DFT results

According to r2SCAN meta-GGA, a Ga atom (neighbours O at 1.83, 1.84 and 1.84 Å; H at 1.60 Å; nearest metal Zn at 2.94 Å; 1.6 Å from the defect) at an O vacancy holding one H (charge -1; as H on metal; the missing O was bonded to 1 Ga and 3 Zn; nearest metals Ga at 1.7 Å, Zn at 1.8 Å, Zn at 2.1 Å, Ga at 3.7 Å and In at 3.7 Å) in a-InGaZnO4 at a low density of 4.75 g/cm³ (remark: not checked against measurements; a learned potential made the glass; it may ionize in a larger cell; metals trap two of the electrons, and in HSE06 such forms are almost never as stable as charge +1; without the cell's charged background, about 0.2 eV higher per unit of positive charge; with the core hole its sign may differ) has a ΔE_B(Ga 1s, initial state) with respect to the pristine-film Ga average of 0.25 eV and an initial-state Ga 1s core-level binding energy shift relative to the same atom in the defect-free structure of 0.41 eV.